dissociation of adsorbed HCOOH into adsorbed COOH and H on the Ir(211) surface precovered with 1.6 MeCp ligands per nm², surface cell area 1.82 nm² | optB88-vdW//rev-vdW-DF2 (remark: not checked against measurements) | ΔE of reaction with adsorbates at infinite separation -0.97 eV
elementary step AlHI₂* → AlHI* + I* on D0₂₃-type ZrAl₃(110) with Al termination | optB88-vdW//rev-vdW-DF2 (remark: this method puts whole depositions too far uphill) | ΔE of reaction with adsorbates at infinite separation 0.11 eV